At the the Bethe-Salpeter equation (on r2SCAN's bands, from G0W0's gap) level, β-Al2TiO5 (Cmcm) shows a theoretical photon energy of the first bright exciton (counted from G0W0's gap) of 4.67 eV.
According to HSE06 with independent particles, at long wavelengths, SnN2 (Pa-3) has a long-wave birefringence by independent particles on HSE06's bands of 0.000 and a long-wave refractive index by independent particles on HSE06's bands of 2.48.
According to r2SCAN, Sr₂IrZnGe₆ (P4mm) has a theoretical band gap of 0.00 eV.
According to r2SCAN+U, GeVF5 (C2/c) has a formation energy of -2.73 eV/atom.
According to HSE06, AlSb (F-43m) has a theoretical band gap of 1.78 eV. In the lab, AlSb (F-43m) shows a band gap of 1.62 eV (cubic, 298 K).
At the ensemble Monte Carlo (on r2SCAN's valleys corrected by HSE06) level, Ga₂SeS (P6̄m2) shows a fall of the electrons' velocity between the field of its maximum and twice that field of 13 %, a maximum drift velocity of electrons of 0.68 10⁷ cm/s, a field at which electrons reach 90% of their maximum velocity of 160 kV/cm, an electron mobility along the field by Monte Carlo of 68 cm²/(V s), a mean energy of electrons at 20 kV/cm of 0.040 eV and a mean velocity of electrons over their first 50 nm at 20 kV/cm of 0.12 10⁷ cm/s.
According to linear response in r2SCAN, Dy₂Pd₂Ga (Immm) has an electron-phonon coupling λ in r2SCAN of 0.51.
At the Boltzmann equation in r2SCAN level, GaSiO₃ (P3̄1m) shows a ratio of the best direction's lattice thermal conductivity to the worst's at 300 K by the Boltzmann equation in r2SCAN of 1.66, a lattice thermal conductivity in its worst direction at 300 K by the Boltzmann equation in r2SCAN of 29.91 W/(m K), a mean width of the phonons, as a share of their frequency, in r2SCAN at 300 K of 0.7 % and a mean lattice thermal conductivity at 300 K by the Boltzmann equation in r2SCAN of 43.07 W/(m K).
At the r2SCAN+DMFT at 600 K with J = 0.9 eV and a fixed double counting level, Mn3Fe (Immm) (j: 0.9, double counting: fixed, bands: r2scan, kelvin: 600) shows a resistivity's change with a tenth of the assumed scattering rate of 4 %, a paramagnet's power factor at 600 K by DMFT of 0.0 μW/(cm K²) and a paramagnet's electronic thermal conductivity at 600 K by DMFT of 12.6 W/(m K).
At the HSE06+D3 level, Cu₂HgSnSeS₃ (Cm) shows a formation energy of -0.39 eV/atom.
According to r2SCAN, MgHgZn₂Se₄ (I4̄2m) has a theoretical band gap of 1.45 eV.
According to r2SCAN, MnGe₂Te₄(0001) (R3̄m) has a work function of 4.83 eV.
At the AMSET (on HSE06's bands) level, Bi₃InSe₆ (R3m) shows a mobility of electrons in the photodiode of 169.5 cm²/(V s) and a mobility of holes in the photodiode of 65.6 cm²/(V s).
At the r2SCAN+rVV10 level, SbTeSe₄ (P2/m) shows a volume of 27.0 Å³/atom.
At the r2SCAN level, Ca₅CuSi₃ (P6₃/mcm) shows a width of the hyperbolic range of photon energy of 0.00 eV, a chroma C* of 2, a lightness L* of 77.8, a redness a* of -2, a yellowness b* of 1 and a least plasma energy over polarisations of 1.56 eV.
According to HSE06+D3, GaSbS4 (P2/m) (temperature: 300) has a lattice thermal conductivity along c at 300 K by the Boltzmann equation in HSE06 of 2.89 W/(m K).
At the r2SCAN+rVV10, for the best-conducting or the mean polarisation level, MnP-type nickel germanide (remark: above a zero of ε1 at 1.16 eV that is too damped to count) shows an energy of the lowest plasmon for the best-conducting or the mean polarisation of 18.93 eV.
According to r2SCAN, Sr2Ni5Zn5 (Cmmm) has a density of 6.94 g/cm³, an energy above competing phases of 43 meV/atom, a cohesive energy of 3.03 eV/atom and a states at Fermi level of 0.45 per eV per atom.
At the r2SCAN level, SrMgCr(PO₄)₂ (P1̄) shows a formation energy of -2.74 eV/atom.
At the DD-r2SCANH with spin-orbit coupling level, CuGa₃P₂Se₂ (P4̄m2) shows a theoretical band gap of 1.54 eV.
According to HSE06, BaLaMgRuO₆ (R3) has a theoretical band gap of 2.47 eV.
At the r2SCAN+rVV10 level, MgCd₂Te₃ (Cc) shows a density of 5.12 g/cm³, an energy above competing phases of 2 meV/atom and a cohesive energy of 2.68 eV/atom.
According to HSE06 with spin-orbit coupling, Mg₂HgTe₃ (Cc) has a band gap by HSE06 with spin-orbit coupling of 1.74 eV.
At the rev-vdW-DF2 level, SbTeS₄ (P2/m) shows a volume of 24.0 Å³/atom.
According to r2SCAN, Zr₆CoBi₂(213̄0) (P6̄2m) (spin-restricted) has a surface energy of 1.41 J/m2.
According to HSE06, InAl4Sb5 (Imm2) has a theoretical band gap of 1.60 eV.
At the r2SCAN with independent particles and r2SCANh's gap, at long wavelengths level, Pb₄Hf₃TiO₁₂ (Pm) (gap: own, wavelength: 589, thickness: 500) shows a long-wave refractive index by independent particles of 2.32 and a long-wave birefringence by independent particles of 0.036.
At the PBEsol level, ZrTi₂Ge (Cmcm) shows a density of 6.18 g/cm³, an energy above competing phases of 7 meV/atom and a states at Fermi level of 0.65 per eV per atom.
At the the bands' velocities (r2SCAN, with PBEsol's spin-orbit correction) level, BaZr₄Te₈ (P3̄m1) (spin-orbit: if heavy) shows a plasma energy in r2SCAN, with any correction for spin-orbit coupling of 2.48 eV.
According to PBEsol, with the gap widened to HSE06's, Cd₃BeTe₄ (P4̄3m) has an electronic permittivity with the gap widened to HSE06's of 7.2 and a static permittivity with the gap widened to HSE06's of 10.0.
At the Boltzmann equation in r2SCAN+rVV10 level, Ga₅As₃Te₃ (Pmm2) (remark: without scattering by electrons) shows a ratio of the best direction's lattice thermal conductivity to the worst's at 300 K by the Boltzmann equation in r2SCAN of 2.33, a lattice thermal conductivity in its worst direction at 300 K by the Boltzmann equation in r2SCAN of 4.52 W/(m K) and a mean lattice thermal conductivity at 300 K by the Boltzmann equation in r2SCAN of 6.71 W/(m K).
According to r2SCANh, LaTaON2 (Fmmm) has an electronic permittivity of 9.05, a lowest optical vibration at Γ of -188 cm⁻¹ and a highest vibration at Γ, with the longitudinal shift of 927 cm⁻¹.